Formula & Symmetry & Method & Vibrational free energy at 50 K [meV atom⁻¹] & Vibrational free energy at 100 K [meV atom⁻¹] & Vibrational free energy at 200 K [meV atom⁻¹] & Vibrational free energy at 298 K [meV atom⁻¹] & Vibrational free energy at 600 K [meV atom⁻¹] & Vibrational free energy at 1000 K [meV atom⁻¹] \\
\hline
triclinic C$_2$H$_7$GdO$_8$S & P$\bar{1}$ & r2SCAN+rVV10 & 177 & 176 & 169 & 158 & 99 & -22 \\